strontium thioaluminate (SrAl2S4) (I422, no. 97) (under biaxial strain of -1.6% in the (110) plane) was studied in DFT-PBEsol, where its static permittivity equals 9.2. Within DFT-PBEsol, hexagonal gallium(III) sulfide (P6_1, no. 169) (under biaxial strain of -2% in the (0001) plane) is found to have a static permittivity of 10.5. Measurements on unstrained Ga2S3 (γ, F-43m) find a static permittivity of 7.5 (298 K, infrared reflectivity).